Computed values

Calculations on Bi4(P2S6)3 (P21/c) with r2SCAN shifted to the HSE06 gap+SOC yield a calculated E<sub>onset</sub> − E<sub>g</sub> of 0.14 eV, a direct absorption onset at α = 10 μm⁻¹ of 2.55 eV, an α<sub>direct</sub> at λ = 589 nm of 0.40 per μm and a η<sub>max</sub> of an ideal 0.5 μm thick solar cell (direct transitions only) of 18.2 %. Calculations on Bi2O(PO4) (C2/c) with r2SCAN shifted to the HSE06 gap yield a calculated E<sub>onset</sub> − E<sub>g</sub> of 0.00 eV, a direct absorption onset at α = 10 μm⁻¹ of 2.47 eV, an α<sub>direct</sub> at λ = 589 nm of 0.00 per μm and a η<sub>max</sub> of an ideal 0.5 μm thick solar cell (direct transitions only) of 14.6 %. Calculations on TlPuSbO6 (Cm) with r2SCAN shifted to the HSE06 gap yield a calculated E<sub>onset</sub> − E<sub>g</sub> of 0.25 eV, a direct absorption onset at α = 10 μm⁻¹ of 3.49 eV, an α<sub>direct</sub> at λ = 589 nm of 0.00 per μm and a η<sub>max</sub> of an ideal 0.5 μm thick solar cell (direct transitions only) of 13.3 %. With r2SCAN+rVV10 shifted to the HSE06 gap, we obtain for KGdGeSe4 (P21) a calculated E<sub>onset</sub> − E<sub>g</sub> of 0.19 eV, a direct absorption onset at α = 10 μm⁻¹ of 3.14 eV, an α<sub>direct</sub> at λ = 589 nm of 0.00 per μm and a η<sub>max</sub> of an ideal 0.5 μm thick solar cell (direct transitions only) of 8.4 %. With r2SCAN+rVV10 shifted to the HSE06 gap, we obtain for rhombohedral K<sub>4</sub>BiPu<sub>3</sub>S<sub>8</sub> (R-3m, rhombohedral) a calculated E<sub>onset</sub> − E<sub>g</sub> of 0.05 eV, a direct absorption onset at α = 10 μm⁻¹ of 2.96 eV, an α<sub>direct</sub> at λ = 589 nm of 0.00 per μm and a η<sub>max</sub> of an ideal 0.5 μm thick solar cell (direct transitions only) of 10.1 %. Calculations on monoclinic Tl<sub>6</sub>I<sub>5</sub>Br (C2/m, monoclinic) with r2SCAN shifted to the HSE06 gap+SOC yield a calculated E<sub>onset</sub> − E<sub>g</sub> of 0.10 eV, a direct absorption onset at α = 10 μm⁻¹ of 2.92 eV, an α<sub>direct</sub> at λ = 589 nm of 0.00 per μm and a η<sub>max</sub> of an ideal 0.5 μm thick solar cell (direct transitions only) of 16.0 %. With r2SCAN+U shifted to the HSE06 gap, we obtain for Mn5V4O12 (C2/c) a calculated E<sub>onset</sub> − E<sub>g</sub> of 0.01 eV, a direct absorption onset at α = 10 μm⁻¹ of 2.12 eV, an α<sub>direct</sub> at λ = 589 nm of 8.3 per μm and a η<sub>max</sub> of an ideal 0.5 μm thick solar cell (direct transitions only) of 23.4 %. Calculations on monoclinic BaSrPuN<sub>3</sub> (C2/c, monoclinic) with r2SCAN shifted to the HSE06 gap yield a calculated E<sub>onset</sub> − E<sub>g</sub> of 0.10 eV, a direct absorption onset at α = 10 μm⁻¹ of 1.53 eV, an α<sub>direct</sub> at λ = 589 nm of 16 per μm and a η<sub>max</sub> of an ideal 0.5 μm thick solar cell (direct transitions only) of 29.4 %. Calculations on Hf2Ni2AlBi (I-42d) with r2SCAN shifted to the HSE06 gap yield a calculated E<sub>onset</sub> − E<sub>g</sub> of 0.37 eV, a direct absorption onset at α = 10 μm⁻¹ of 1.35 eV, an α<sub>direct</sub> at λ = 589 nm of 49 per μm and a η<sub>max</sub> of an ideal 0.5 μm thick solar cell (direct transitions only) of 12.0 %. Calculations on monoclinic InSbSe (Cm, monoclinic) with r2SCAN+rVV10 shifted to the HSE06 gap yield a calculated E<sub>onset</sub> − E<sub>g</sub> of 0.44 eV, a direct absorption onset at α = 10 μm⁻¹ of 2.56 eV, an α<sub>direct</sub> at λ = 589 nm of 4.0 per μm and a η<sub>max</sub> of an ideal 0.5 μm thick solar cell (direct transitions only) of 16.9 %. With r2SCAN+U shifted to the HSE06 gap, we obtain for Gd2MgCrO6 (P-1) a calculated E<sub>onset</sub> − E<sub>g</sub> of 0.08 eV, a direct absorption onset at α = 10 μm⁻¹ of 3.51 eV, an α<sub>direct</sub> at λ = 589 nm of 0.00 per μm and a η<sub>max</sub> of an ideal 0.5 μm thick solar cell (direct transitions only) of 8.7 %. With r2SCAN+rVV10 shifted to the HSE06 gap, we obtain for tetragonal Tl<sub>6</sub>SeI<sub>4</sub> (P4/mnc, tetragonal) a calculated E<sub>onset</sub> − E<sub>g</sub> of 0.09 eV, a direct absorption onset at α = 10 μm⁻¹ of 2.81 eV, an α<sub>direct</sub> at λ = 589 nm of 1.5 per μm and a η<sub>max</sub> of an ideal 0.5 μm thick solar cell (direct transitions only) of 20.5 %. Calculations on monoclinic SrMoF<sub>6</sub> (C2/m, monoclinic) with r2SCAN+U shifted to the HSE06 gap yield a calculated E<sub>onset</sub> − E<sub>g</sub> of 2.31 eV, a direct absorption onset at α = 10 μm⁻¹ of 6.10 eV, an α<sub>direct</sub> at λ = 589 nm of 0.00 per μm and a η<sub>max</sub> of an ideal 0.5 μm thick solar cell (direct transitions only) of 0.1 %. Calculations on orthorhombic Ca<sub>4</sub>SbS<sub>2</sub> (Cmcm, orthorhombic) with r2SCAN+rVV10 shifted to the HSE06 gap yield a calculated E<sub>onset</sub> − E<sub>g</sub> of 0.29 eV, a direct absorption onset at α = 10 μm⁻¹ of 1.28 eV, an α<sub>direct</sub> at λ = 589 nm of 10 per μm and a η<sub>max</sub> of an ideal 0.5 μm thick solar cell (direct transitions only) of 19.3 %. Calculations on tetragonal Zr<sub>2</sub>TiPt<sub>4</sub>Sb<sub>4</sub> (I-42m, tetragonal) with r2SCAN shifted to the HSE06 gap yield a calculated E<sub>onset</sub> − E<sub>g</sub> of 0.88 eV, a direct absorption onset at α = 10 μm⁻¹ of 2.15 eV, an α<sub>direct</sub> at λ = 589 nm of 6.9 per μm and a η<sub>max</sub> of an ideal 0.5 μm thick solar cell (direct transitions only) of 11.4 %. Calculations on monoclinic Ba<sub>2</sub>Sr<sub>3</sub>As<sub>4</sub> (P2<sub>1</sub>/c, monoclinic) with r2SCAN+rVV10 shifted to the HSE06 gap yield a calculated E<sub>onset</sub> − E<sub>g</sub> of 0.16 eV, a direct absorption onset at α = 10 μm⁻¹ of 2.41 eV, an α<sub>direct</sub> at λ = 589 nm of 5.3 per μm and a η<sub>max</sub> of an ideal 0.5 μm thick solar cell (direct transitions only) of 28.0 %.